## wurtzite aluminium nitride, Zr(Al)-C(N), spin-1/2 center with charge -1, near-Cs symmetry
HSE06 results
summed spin population Σρ(Al): 0.26 electrons
summed spin population Σρ(C): 0.03 electrons
summed spin population Σρ(N): 0.23 electrons
summed spin population Σρ(Zr): 0.49 electrons

## corundum (aluminium oxide), point defect Cd(Al), +1 charge state, S = 1, near-C3 symmetry
r2SCAN on HSE06 geometries results
summed spin population Σρ(Al): -0.03 electrons
summed spin population Σρ(Cd): 0.24 electrons
summed spin population Σρ(O): 1.78 electrons

## ordered Hf0.5Zr0.5O2 (Pc), N(O)-Al(Zr), polar o-phase, (001) planes stacked Hf/Zr/Hf/Zr, q = -1, spin state S = 1/2, O site with a first shell of 1 Hf + 2 Zr at d_avg = 2.11 Å, local symmetry ~C1
PBEsol on HSE06 geometries results
summed spin population Σρ(Al): 0.00 electrons
summed spin population Σρ(Hf): 0.00 electrons
summed spin population Σρ(N): 0.80 electrons
summed spin population Σρ(O): 0.20 electrons
summed spin population Σρ(Zr): 0.00 electrons